La6IrP2Se3 (P-1), neutral H interstitial, 36-atom cell, from the pure elements by vdW-DF-cx (remark: doubtful: it includes the strain energy of another functional's geometry) => formation energy -0.56 eV
Nb2PtAl3 (P63/mmc), (10-10) surface, 13.5 Å film by HSE06 => work function 3.96 eV
NaTi2TaO6 (R-3) by PBEsol+DMFT => largest lasting moment of a d shell in the paramagnet 0.141 μB, largest instantaneous moment of a d shell 1.280 μB
Hf2TaSi2 (100) surface (P4/mbm), 10.2 Å film by PBEsol => work function 4.07 eV
CoI3 (C2/m), freestanding sheet, 1 layer by rVV10 => ionization energy 5.56 eV
CoFePd3Ni3 (P4mm) by LAK => density of states within about 0.4 eV of the Fermi level 1.007 states/eV per atom, spin polarisation near the Fermi level -73.98 %, largest spin moment on one atom 3.447 μB
Cs2PdS2 (Cmc21) by HSE03 => computed band gap 2.00 eV
Rh4PdAl5 (P4/mmm) by PBEsol => lowest optical phonon at the zone centre (negative if imaginary) 73.53 cm⁻¹